Simulation summary

- Si3N4/Si(001), N vacancy with added 2 F (charge 0; spin moment 1 μB; at the interface; nearest its centre are F at 1.2 Å, F at 1.2 Å and Si at 1.9 Å) in a stack: PBEsol on HSE06 geometries (remark: atoms' shifts narrowly missed their lab check; one small model of the interface) change in Si 2p binding energy on introducing the defect (initial-state model, single atom, lower in value of 2 kinds of site 3.0 Å from the defect centre) 0.17 eV, defect-induced Si 2p XPS binding energy shift in the initial-state approximation for the one atom of the higher-valued of 2 types located 3.0 Å from the center of the defect 0.26 eV, defect-induced N 1s core-level binding-energy shift without final-state effects, for an individual atom 3.3 Å from the defect centre 0.29 eV, initial-state ΔBE(Si 2p) due to the defect (avg. of 2 atoms, 3.7 Å from defect center) 0.16 eV, initial-state ΔBE(N 1s) due to the defect (avg. of 2 atoms, 3.7 Å from defect center) 0.06 eV, defect-induced Si 2p core-level binding-energy shift without final-state effects, for an individual atom 3.8 Å from the defect centre -0.20 eV
- SiO2/Si(001), Si dangling bond (backed by three Si, a model of the Pb1 centre) with added S (charge -1; at the interface; nearest its centre are S at 1.0 Å, Si at 1.0 Å and Si at 2.5 Å) in a stack: PBEsol on HSE06 geometries (remark: atoms' shifts narrowly missed their lab check; one small model of the interface) defect-induced Si 2p core-level binding-energy shift without final-state effects, for an individual atom 4.0 Å from the defect centre -0.40 eV, change in O 1s binding energy on introducing the defect (initial-state model, single atom, lower in value of 2 kinds of site 4.1 Å from the defect centre) -0.43 eV, defect-induced O 1s XPS binding energy shift in the initial-state approximation for the one atom of the higher-valued of 2 types located 4.1 Å from the center of the defect -0.37 eV, defect-induced O 1s core-level binding-energy shift without final-state effects, for an individual atom 4.2 Å from the defect centre -0.39 eV, defect-induced Si 2p core-level binding-energy shift without final-state effects, for an individual atom 4.6 Å from the defect centre -0.29 eV